crystal, space group, theory, density of states within about 0.4 eV of the Fermi energy [states/eV per atom]
monoclinic AgCu2I4, C2, OFR2, 0.808